Computed values

NbW3S4Se4 [P3m1] | PBE+D3(BJ) | formation energy -0.80 eV per atom
BaK<sub>3</sub>Se<sub>2</sub>I [No. 123] | SCAN (remark: doubtful: it includes the strain energy of another functional's geometry) | formation energy -1.56 eV per atom
Co<sub>9</sub>WTa<sub>2</sub> [No. 164] | rSCAN (remark: doubtful: it includes the strain energy of another functional's geometry) | formation energy -0.01 eV per atom
VCuSrF<sub>6</sub> [No. 163] | PBE+U | formation energy -3.08 eV per atom